Computed values

| Compound | Symmetry | Functional | Volume per atom [A^3/atom] |
|---|---|---|---|
| Ca2ZnSi | Amm2 | SCAN | 25.0 |